DFT results

Task: estimate the transition-state theory on r2SCAN+rVV10 result for the reaction MoCl5 → MoCl4* + Cl* at a full inhibitor layer of bis(dimethylamino)dimethylsilane (bound by SiMe2(NMe2)2 → SiC4H12N* + C2H6N*; 1.3 per nm²) on bare c-TaN(100) (distorted) (in-plane cell area 1.54 nm², pressure of the gas 10 Pa) (remark: not checked against measurements; its electronic state is in doubt; the ideal slab's distortion is peculiar to this cell; with estimated vibrations).
Answer: Arrhenius activation energy of the reaction from the adsorbed state (400 °C) 1.34 eV, log10 of the prefactor of the reaction from the adsorbed state in s⁻¹ (400 °C) 13.2, log10 of the rate constant of the reaction from the adsorbed state in s⁻¹ (400 °C) 3.1, log10 of the reverse rate constant in s⁻¹ (400 °C) 7.0 and log10 of the forward rate per site in s⁻¹, ignoring the reverse reaction (400 °C) 3.1

Q: What does transition-state theory on r2SCAN+rVV10 give for the reaction O-H* + SiHCl3 → O-SiHCl2* + HCl on amorphous SiO2 with 4.1 OH per nm² (1.45 nm² cell, gas at 10 Pa) (remark: this method missed its lab check on sticking probabilities; a lower path may exist; one patch of a glass that a learned potential made; the adsorbed and transition states count from slightly different forms of the surface; the reference surface relaxed to a lower form; the slab has a lower form)?
A: The Arrhenius activation energy of the reaction from the adsorbed state (250 °C) is 0.80 eV and the log10 of the prefactor of the reaction from the adsorbed state in s⁻¹ (250 °C) is 11.0.

Task: estimate the transition-state theory on optB88-vdW//r2SCAN+rVV10 result for the reaction TiCl4 → TiCl3* + Cl* at a full inhibitor layer of acetylacetone (enol) (bound by Hacac → C5H7O2* + ½ H2; 3.4 per nm²), less one molecule per cell, on clean TiN(100) surface (in-plane cell area 1.78 nm², pressure of the gas 10 Pa) (remark: not checked against measurements; from a constrained structure, not a true saddle; the adsorbed precursor is ionized, so this holds only at about one per cell; the rate leaves out the wait in a deeper state, so may be far too fast; the top may be a constrained point on the way into the layer; with estimated vibrations).
Answer: Arrhenius activation energy of the reaction from the adsorbed state (250 °C) 0.12 eV and log10 of the rate constant of the reaction from the adsorbed state in s⁻¹ (250 °C) 10.4

Q: What does transition-state theory on r2SCAN+rVV10 give for the reaction O-H* + MoF6 → O-MoF5* + HF on aminated monoclinic HfO2(001), with 3.8 bridging NH2 and 3.8 bridging OH per nm² (1.06 nm² cell, gas at 10 Pa) (remark: this method missed its lab check on sticking probabilities; a lower path may exist; includes a surface proton's move; the slab has a lower form)?
A: The Arrhenius activation energy of the reaction from the adsorbed state (250 °C) is 0.84 eV, the log10 of the prefactor of the reaction from the adsorbed state in s⁻¹ (250 °C) is 13.2 and the log10 of the rate constant of the reaction from the adsorbed state in s⁻¹ (250 °C) is 5.1.